orthorhombic SrSeO4 (strontium selenate) (Cmcm), (001)-oriented surface, 11.3 Å thick film by HSE06 → mean nearest-neighbour distance 1.777 angstrom, slab thickness d between the centres of the outermost atoms 10.15 angstrom, min. internuclear distance 1.623 angstrom
Pd2AuZn6 (P-62m), (10-10) surface, 12.7 Å film by r2SCAN → mean nearest-neighbour distance 2.603 angstrom, slab thickness d between the centres of the outermost atoms 11.25 angstrom, min. internuclear distance 2.540 angstrom
tetragonal Ba2IrO4 (I4/mmm), (100)-oriented surface, 10.0 Å thick film by r2SCAN → mean nearest-neighbour distance 2.185 angstrom, slab thickness d between the centres of the outermost atoms 9.194 angstrom, min. internuclear distance 1.853 angstrom
tetragonal CaPt4Ge2 (P4_2/mnm), (001)-oriented surface, 5.9 Å thick film by r2SCAN → mean nearest-neighbour distance 2.536 angstrom, slab thickness d between the centres of the outermost atoms 4.132 angstrom, min. internuclear distance 2.441 angstrom
rhombohedral LiUO3 (R3c), (11-20)-oriented surface, 5.4 Å thick film by PBEsol → mean nearest-neighbour distance 1.964 angstrom, slab thickness d between the centres of the outermost atoms 4.236 angstrom, min. internuclear distance 1.896 angstrom
Hf2ZrRhAu2Al3 (Amm2), (010) surface, 5.8 Å film by r2SCAN → mean nearest-neighbour distance 2.574 angstrom, slab thickness d between the centres of the outermost atoms 4.408 angstrom, min. internuclear distance 2.508 angstrom
CoIn2 (I4/mcm), (101) surface, 6.3 Å film by PBEsol → mean nearest-neighbour distance 2.570 angstrom, slab thickness d between the centres of the outermost atoms 4.665 angstrom, min. internuclear distance 2.512 angstrom
Sc6CN2, film, in (100) orientation,, thickness: approx. 14 Å, indexing: ordered cell, substitution: Ga for outermost Sc by PBEsol → mean nearest-neighbour distance 2.104 angstrom, out-of-plane distance between the outermost atoms 11.47 angstrom, nearest-neighbor distance between a substituted site and the rest of the film 1.949 angstrom